- MnPt2Ni9 [P-3m1]: AM05 (remark: doubtful: it includes the strain energy of another functional's geometry) energy of mixing from MnNi3 and PtNi3 in the Pm-3m structure 6.104 meV/atom